DFT results

At the optB88-vdW//rev-vdW-DF2 level, the elementary step H2* → 2H* on Ru(0001) with a H precoverage of 7.9 × 10¹⁴ atoms/cm² (1.02 nm² of surface per periodic cell) (remark: not checked against measurements) shows a ΔE_rxn (species adsorbed separately) of -0.60 eV.

At the DFT-PBEsol level, perovskite-type SrTiO3 in which calcium replaces 4 of the strontium atoms in 8 formula units (one quasi-random cell, (001) film at -2% biaxial strain, space group P42mc, pseudocubic axes a ≤ b) (remark: the same calculation in PBEsol on the r2SCAN+rVV10 structure missed its lab check; for one orientation of the dopants) shows an ε_∞ along a of 5.85, a relative permittivity at optical frequencies for E ∥ b of 5.85 and a c-axis electronic dielectric constant of 5.13.

According to LDA on r2SCAN+rVV10 geometries, O replacing N at the 180° (10-10) DW in wurtzite-phase AlN (IDB* in the zigzag orientation, -2% equibiaxial strain transverse to the polarization, +1 charge state, 92 Å² of boundary per defect, propagation restricted to a planar wall) (remark: not checked against measurements) has a domain-wall motion barrier without the defect, for the same wall area of 3.702 eV.

According to scalar-relativistic r2SCAN, an isolated neutral Cl–Sr atom pair (lowest-lying electronic state obtained) has a highest occupied one-electron energy level at an internuclear separation of 0.5 Å of -4.36 eV, a highest occupied one-electron energy level at an internuclear separation of 0.6 Å of -4.28 eV, a highest occupied one-electron energy level at an internuclear separation of 0.7 Å of -4.96 eV, a highest occupied one-electron energy level at an internuclear separation of 0.8 Å of -3.47 eV, a highest occupied one-electron energy level at an internuclear separation of 0.9 Å of -2.21 eV and a highest occupied one-electron energy level at an internuclear separation of 1 Å of -3.09 eV.

According to ωB97M-V/C-PCM//B3LYP-D4 with no outer waters, the aqueous equilibrium [Cr(H2O)6]³⁺ + HO2⁻ ⇌ [Cr(HO2)(H2O)5]²⁺ + H2O (ligand, in any protonation state: peroxide) (remark: the same calculation in ωB97M-V/SMD missed its lab check) has a log10 K_assoc at T = 25 °C of 34.1.

According to ωB97M-V/SMD//B3LYP-D4, the hydrolytic scission of the Si–N linkage of Si(OH)3-NHSiH3, a molecular model of silicon nitride, facilitated by F⁻ in aqueous medium (direct mechanism with no adduct intermediate, 3 additional explicit waters, etchant concentration 1 mol/L) (remark: this method missed its lab check; the change with temperature is unreliable; ωB97M-V's Si-N barriers are far below those from measured etch rates) has a largest free energy barrier at 80 °C measured from the reactants or any preceding minimum of 85.7 kJ/mol and a log10(k_Eyring/s⁻¹) per bond at 80 °C with 1 mol/L etchant of 0.2.

At the ωB97M-V//ωB97X-D3(BJ) level, gaseous CuH2 (name: copper dihydride) (remark: spin-contaminated) shows a H 1s weight in the hole orbital created by vertical ionization of 69 %, a Cu 3d weight in the hole orbital created by vertical ionization of 24 %, a fraction of the vertically ionized orbital outside the occupied free-atom shells of 5 % and a hole-orbital RMS radius (vertical ionisation) of 1.5 Å.

At the HSE06 ΔSCF on r2SCAN+rVV10 geometries level, an N atom (in C2H7N, which has no bond to the surface; bonded to H and 2 C) of reacted Hf(NMe2)4 (split into C6H18HfN3 (on Hf and O) and C2H7N (with H from the slab, with no bond to the surface)) on monoclinic HfO2(-111) hydroxylated to 2.3 bridged and 2.3 terminal OH groups/nm² (surface concentration Γ = 0.76 nm⁻²) (remark: not checked against measurements; other products may be lower) shows a N 1s XPS chemical shift vs. N bonded to 2 C and one Hf in gaseous tetrakis(dimethylamido)hafnium of 1.15 eV.

At the rev-vdW-DF2 on r2SCAN+rVV10 geometries level, one H2O molecule in a-SiO2 after densification (min.-energy site, 1 cell, d(center–nearest atom) = 2.06 Å in pristine glass, min. contact d(H···O) = 1.47 Å) (remark: not checked against measurements; the glass is a bond-switching model) shows an E_sol (vs. free gas, < 0 if bound) of -0.31 eV.

At the r2SCAN+rVV10 level, polar orthorhombic (Pca21) HfO2 with Y on 12.5% of the cation sites and Ta on 12.5% of the cation sites (zero pressure, single Hf24Y4Ta4O64 SQS realization, uniform (no nucleation or domain walls) switching via Pbcm with through-plane O displacement past the cations) (remark: not checked against measurements) shows an activation barrier for ferroelectric switching of 150.1 meV per formula unit, a reaction energy of polarization switching, E_final − E_initial, without dopant rearrangement of 0.3 meV per formula unit and a P_sp (half the switching charge along c) of 67.9 μC cm⁻².

At the DFT-r2SCAN level, an O atom (bonded to 4 Zn; 3.15 Å from the defect) at an O vacancy holding one H (charge -1; as H on metal; the missing O was bonded to 1 Ga and 2 Zn; nearest metals Zn at 1.8 Å, Zn at 2.1 Å, Zn at 2.7 Å, Zn at 2.7 Å and Ga at 2.9 Å) in Ga-Zn-O in the amorphous phase (Ga:Zn at. ratio 1:5) (remark: such values missed their lab check; a learned potential made the glass; metals trap two of the electrons, and in HSE06 such forms are almost never as stable as charge +1; the sign means little, as η is near 1) shows a C_Q (e²qQ/h) of ¹⁷O of -1.77 MHz and an EFG asymmetry parameter η of 0.99.

At the DFT-r2SCAN level, an O atom (bonded to 3 In and 1 Ga; 3.23 Å from the defect) at an O vacancy (charge 0; the missing O was bonded to 3 In; nearest metals In at 1.8 Å, In at 1.8 Å, In at 3.0 Å, In at 3.2 Å and In at 3.5 Å) in amorphous In-Ga-Zn oxide (In:Ga:Zn = 10:1:1) (remark: such values missed their lab check; a learned potential made the glass) shows a C_Q (e²qQ/h) of ¹⁷O of -2.30 MHz and an EFG asymmetry parameter η of 0.61.